Calculated properties

Crystal & Case & Theory & Remark & Phonon frequency (below which 50% of the heat is carried) [THz] & Phonon mean free path (below which 50% of the heat is carried) [nm] \\
\hline
wurtzite InN & nitrogen monovacancy (V_N), defects of charge +1 at 1×10²⁰ cm⁻³, 300 K, single-mode relaxation time approximation, no scattering by free electrons or holes & PBEsol (partly with r2SCAN force constants) + T-matrix and Boltzmann transport & the same calculation in r2SCAN missed its lab check on dopants that give free carriers; the defect's scattering is probably a little low; the host's gap nearly or wholly closes in this functional; a lower structure may have been missed; this charge state may not be the stable one & 1.4 & 150 \\